CsRbK$_{2}$F$_{4}$ (#123)
functional: r2SCAN meta-GGA
STH binding energy: 1.11 eV
self-trapped hole level depth: 4.19 eV

Ru$_{5}$Ir$_{3}$B$_{4}$ (#160)
functional: r2SCAN meta-GGA
calculated density: 13.66 g/cc
formation energy ΔE$_{cp}$ relative to the most competing phases: 55 meV per atom
E$_{coh}$: 6.67 eV per atom
DOS at E$_{F}$: 0.55 per eV per atom

NbPt$_{5}$P (#123)
functional: GGA-PBEsol
magnetization M: 0.0 Bohr magnetons per atom

Ca$_{4}$Bi$_{2}$O (#139), (001) surface plane
functional: HSE06, with the vacuum from r2SCAN+rVV10
HSE06 ionization potential of the most stable surface: 4.00 eV
E$_{vac}$ − E$_{C}$ (HSE06): 2.58 eV